{"compound": "manganic phosphate", "space_group": "C2/c", "method": "r2SCAN+U shifted to the HSE06 gap", "photon energy at which the direct absorption coefficient reaches 1 μm⁻¹ [eV]": 3.33, "calculated onset energy in excess of the band gap Eg [eV]": 0.02, "photon energy at which the direct absorption coefficient reaches 10 μm⁻¹ [eV]": 3.72, "direct absorption coefficient at 589 nm [per μm]": 0.00, "photovoltaic efficiency limit of a 0.5 μm film from direct optical transitions [%]": 2.1}